Simulation summary

r2SCAN+rVV10 predicts that an isolated slab with 6 metal-atom layers built from bulk non-polar Pbcn Hf0.5Zr0.5O2 in the (100) orientation (indexed using lattice parameters 4.9, 5.7 and 5.2 Å, alternating planes of hafnium and zirconium, uptake of 1 H2O per 30 Å² cell on each face) (remark: this method missed its lab check; the bare film is only metastable) has a ΔE per adsorbed H2O with respect to the clean film (negative when adsorption is favored) of -2.222 eV. r2SCAN on r2SCAN+rVV10 geometries gives an unsupported 6-cation-layer ZrO2 (100) slab cleaved from the antipolar Pbca phase (Miller indices based on a 10.1 × 5.3 × 5.1 Å unit cell, each surface carrying 2 extra O in peroxide form per 27 Å² cell) (remark: not checked against measurements; the bare film is only metastable) an energy of the peroxide-bearing film minus that of the bare film and the O2 consumed, per added O of 0.181 eV. r2SCAN+rVV10 predicts that an unsupported r-HfO2(111) film (R3, 5 cation layers) (indexed on a 5.1 × 5.1 × 5.1 Å cell, with 2 × (O replaced by NH) on each face per 44 Å² cell, faces named by its polarization as cut) (remark: not checked against measurements; the film left that phase as it relaxed, and what it became depends on the search; rough, as the bare film leaves this phase) has an energy per O-to-NH exchange on the clean film by reaction with NH3 and loss of H2O (products minus reactants) of 1.003 eV. r2SCAN on r2SCAN+rVV10 geometries gives a free-standing (001) film of 6 cation layers cut from θ (C2/m) Al2O3 (indexed on a 11.8 × 2.9 × 5.6 Å cell, 2×1 cell, with 2 HF taken up on each face per 34 Å² cell) (remark: not checked against measurements) a ΔE per adsorbed HF with respect to the clean film (negative when adsorption is favored) of -3.045 eV.